Calculated properties

Crystal	System	Theory	Remark	Result
clean AlN(101̄0)	surface Al atom (bonded to 3 N, and to O of the adsorbate; level with the adsorbate-free surface's top heavy atom) beside reacted AlMe2(OiPr) (split into C4H10AlO (on Al and N) and CH3 (on Al)), coverage 0.59 per nm²	PBEsol ΔSCF on r²SCAN+rVV10 geometries	its lab check passed, but had no case like this; other products may be lower	Al 2p3/2 CLS relative to the substrate component 0.42 eV
clean amorphous Al₂O₃ surface	surface Al atom (bonded to 3 O, and to C of the adsorbate; 0.1 Å below the adsorbate-free surface's top heavy atom) beside reacted ZnEt2 (split into C2H5Zn (on O) and C2H5 (on Al)), coverage 0.90 per nm²	PBEsol ΔSCF on r²SCAN+rVV10 geometries	its lab check passed, but had no case like this; one small patch, and a learned potential made the glass; other products may be lower	Al 2p3/2 CLS relative to the substrate component -0.83 eV
TiN(111) with a full NH adlayer extending the nitrogen sublattice	Al atom (bonded to 3 Cl, and to N of the surface) of intact adsorbed AlCl3, coverage 1.08 per nm²	r²SCAN ΔSCF on r²SCAN+rVV10 geometries	not checked against measurements; an idealized termination; a bond of the surface opens	shift in Al 2p3/2 core ionisation energy (binding energy plus adsorbate-free surface work function) relative to aluminum attached to 3 Cl in AlCl₃ gas -5.62 eV; Al 2p3/2 binding-energy shift excluding final-state relaxation, with the pre-adsorption surface work function added (reference: Al bonded to 3 Cl in gas-phase AlCl₃) -3.48 eV; final-state (FS) term of the Al 2p3/2 CLS (ref. Al bound to 3 Cl in AlCl₃ gas, adsorbate-free surface WF added) -2.14 eV
hydroxylated rutile SnO₂(110) slab, 4.7 terminal OH and 4.7 μ-OH per nm²	Al atom (in C2H6Al; bonded to 2 C, and to 2 O of the surface) of the adsorbed product of the step O-H* + AlMe3 → O-AlMe2* + CH4, coverage 0.78 per nm²	r²SCAN ΔSCF on r²SCAN+rVV10 geometries	not checked against measurements; the product may have lower forms	binding-energy shift ΔEB of the Al 2p3/2 level relative to Al with 3 C neighbors in gaseous Me3Al -1.12 eV; initial-state part of the Al 2p3/2 shift relative to Al bonded to 3 C in gaseous AlMe3 0.10 eV; final-state (screening) contribution to the Al 2p3/2 core-level shift relative to Al bonded to 3 C in gaseous AlMe3 -1.22 eV
uncovered (111) face of copper	Al atom (in CH3Al; bonded to C, and to 3 Cu of the surface) of the adsorbed product of the step AlMe2* → AlMe* + Me* (earlier: AlMe3 monomer dissociates at its bond to Me), coverage 1.14 per nm²	PBEsol ΔSCF on r²SCAN+rVV10 geometries	not checked against measurements; the product may have lower forms	core-level Al 2p3/2 binding-energy shift (relative to Al bonded to 3 C in gaseous AlMe3, after adding the adsorbate-free surface's work function) -1.61 eV
hydroxylated β-Ga2O3(010), with 5.8 terminal OH and 5.8 bridging OH per nm²	Al atom (in C4H10AlO; bonded to O and C, and to 3 O of the surface) of the adsorbed product of the step O-H* + AlMe2(OiPr) → O-AlMe(OiPr)* + CH4, coverage 0.73 per nm²	PBEsol ΔSCF on r²SCAN+rVV10 geometries	not checked against measurements; the product may have lower forms	Al 2p3/2 core-level shift relative to Al bonded to O and 2 C in gas-phase AlMe2(OiPr) -0.65 eV
hydroxylated (111) surface of bixbyite-type In₂O₃ with a bridging OH coverage of 3.4 nm⁻²	Al atom (in AlCl2; bonded to 2 Cl, and to 2 O of the surface) of the adsorbed product of the step O-H* + AlCl3 → O-AlCl2* + HCl, coverage 0.56 per nm²	PBEsol ΔSCF on r²SCAN+rVV10 geometries	not checked against measurements; the product may have lower forms	Al 2p3/2 CLS relative to Al coordinated to 3 Cl in an isolated AlCl₃ molecule -3.87 eV